non-crystalline InGaZnO4 formed by cooling at 270 kelvin per picosecond, In atom (bonded to 6 O; 3.61 Å from the defect) at interstitial H (charge -1; as H on metal; nearest metals Ga at 1.6 Å, Zn at 2.5 Å, Zn at 2.8 Å, Ga at 3.1 Å and Ga at 3.2 Å) by HSE06 on r2SCAN geometries (remark: such values missed their lab check, which had only other elements; a learned potential made the glass; usually not the lowest form at this charge) => ¹¹⁵In NQCC (C_Q) -141 MHz